DFT results

Q: What does RPBE give for grain boundary diffusion of W along the Σ5 (210)[001] symmetric tilt grain boundary in fcc Ir (remark: the same calculation in r2SCAN missed its lab check)?
A: The segregation energy relative to the most stable site in bulk Ir (negative = favourable) is -0.10 eV.